La$_3$Zn$_4$Si$_2$ (No. 12)
functional: r²SCAN
colour CIELAB (L*): 75
colour CIELAB (a*): -1
colour CIELAB (b*): 7
colour CIELAB (C*): 7

HoRh$_3$Si$_2$ (No. 191)
functional: r²SCAN
states at the Fermi level per eV per atom of its element (Ho 5d): 0.26
states at the Fermi level per eV per atom of its element (Rh 4d): 0.20
states at the Fermi level per eV per atom of its element (Si 3p): 0.20

HfTi$_2$NiPd$_3$As$_4$ (No. 6)
functional: r²SCAN
remark: metallic, and in good metals electrons carry most of the heat
bulk over shear modulus: 2.53
longitudinal sound speed: 4.95 km/s
transverse sound speed: 2.52 km/s
mean sound speed: 2.83 km/s
Debye temperature: 330 K
minimum lattice thermal conductivity: 0.86 W/(m K)

C$_{13}$H$_{14}$N$_2$O$_4$ (No. 4)
functional: r²SCAN+rVV10
elastic constant (C44): 4.8 GPa
elastic constant (C55): 6.7 GPa
elastic constant (C66): 4.8 GPa
elastic constant (C15): 6.5 GPa
elastic constant (C25): -1.3 GPa
elastic constant (C35): 0.4 GPa

NbV$_6$Ru$_5$ (No. 65)
functional: r²SCAN
plasma frequency: 4.30 eV
rms Fermi velocity: 3.15 ×10⁵ m/s
resistivity times mean free path: 9.42 ×10⁻¹⁶ Ω m²
lowest plasma frequency: 4.12 eV
highest plasma frequency: 4.41 eV
resistivity times mean free path along best axis: 8.98 ×10⁻¹⁶ Ω m²

Pd14AuIn (Amm2)
functional: r²SCAN
states at Fermi level with spin-orbit coupling: 1.20 per eV per atom

Ba$_5$Pd$_2$Au$_5$ (No. 12)
functional: r²SCAN
states at Fermi level with spin-orbit coupling: 0.52 per eV per atom

Ba2CaBi2 (Cmc21)
functional: r²SCAN shifted to the HSE06 gap+SOC
theoretical onset above band gap: 0.19 eV
onset of direct absorption at 10 per μm: 1.81 eV
direct absorption at 589 nm: 22 per μm
efficiency of an ideal solar cell 0.5 μm thick by direct absorption: 26.0 %